Calculated properties

Crystal; Case; Theory; Remark; Log10 of the rate constant of the reaction from the adsorbed state in s⁻¹ (250 °C)
OH-terminated amorphous Al2O3 (7.2 OH nm⁻²); reaction O-H* + MoCp2H2 → O-MoH(C5H5)2* + H2 (MoCp2H2 = bis(cyclopentadienyl)dihydridomolybdenum), surface cell area 1.11 nm², p = 10 Pa; transition-state theory on HSE06-D3(BJ)//r2SCAN+rVV10; "r2SCAN+rVV10 missed its lab check on sticking probabilities; one patch of a glass that a learned potential made; the slab has a lower form; with estimated vibrations"; -12.7
OH-terminated amorphous SiO2 (4.1 OH nm⁻²); "reaction Ru(tmm)(CO)3 → Ru(tmm)(CO)2* + CO (Ru(tmm)(CO)3 = tricarbonyl(trimethylenemethane)ruthenium) at a full inhibitor layer of butanoic acid (bound by nPrCOOH + OH* → C4H7O2* + H2O; 3.4 per nm²), less one molecule per cell,, surface cell area 1.45 nm², p = 10 Pa"; transition-state theory on HSE06-D3(BJ)//r2SCAN+rVV10; "not checked against measurements; an unconfirmed saddle; one patch of a glass that a learned potential made; the slab has a lower form; with estimated vibrations"; -3.8
a-Si3N4 surface bearing 4.3 NH2 groups and 4.3 NH groups per nm²; "reaction N-H* + HfCp2Cl2 → N-Hf(C5H5)2Cl* + HCl (HfCp2Cl2 = dichlorobis(cyclopentadienyl)hafnium) at a full inhibitor layer of acetic acid (bound by AcOH + NH2* → C2H3O2* + NH3; 4.3 per nm²), surface cell area 1.16 nm², p = 10 Pa"; transition-state theory on optB88-vdW//r2SCAN+rVV10; "not checked against measurements; a higher saddle may lie on the way; a spectator ligand has slipped on or left its metal; its edge-sharing tetrahedra may be unusually reactive; one patch of a glass that a learned potential made; the slab has a lower form; with estimated vibrations"; -23.3
OH-terminated amorphous HfO2 (6.7 OH nm⁻²); "reaction O-H* + HfCp2Cl2 → O-Hf(C5H5)2Cl* + HCl (HfCp2Cl2 = dichlorobis(cyclopentadienyl)hafnium) at a full inhibitor layer of acetylacetone (enol) (bound by Hacac + OH* → C5H7O2* + H2O; 3.3 per nm²), less one molecule per cell,, surface cell area 1.19 nm², p = 10 Pa"; transition-state theory on HSE06-D3(BJ)//r2SCAN+rVV10; "not checked against measurements; a higher saddle may lie on the way; from a constrained structure, not a true saddle; one patch of a glass that a learned potential made; the true top may be higher; with estimated vibrations"; -17.0
pristine Cu(111); "reaction [C5HF6O2]* + HfCp(NMe2)3 → NMe2* + [C5HF6O2]Hf(C5H5)(NMe2)2* (HfCp(NMe2)3 = (cyclopentadienyl)tris(dimethylamido)hafnium) at a full inhibitor layer of hexafluoroacetylacetone (enol) (bound by Hhfac → C5HO2F6* + ½ H2; 2.7 per nm²), surface cell area 1.48 nm², p = 10 Pa"; transition-state theory on rev-vdW-DF2//r2SCAN+rVV10; "not checked against measurements; from a constrained structure, not a true saddle; with estimated vibrations"; -8.3
pristine Ru(0001); "reaction [C5H9O2]* + Ru(tmm)(CO)3 → [C5H9O2]Ru(tmm)(CO)2* + CO (Ru(tmm)(CO)3 = tricarbonyl(trimethylenemethane)ruthenium) at a full inhibitor layer of pivalic acid (bound by tBuCOOH → C5H9O2* + ½ H2; 3.8 per nm²), surface cell area 1.57 nm², p = 10 Pa"; transition-state theory on rev-vdW-DF2//r2SCAN+rVV10; "not checked against measurements; from a constrained structure, not a true saddle; with estimated vibrations"; -21.4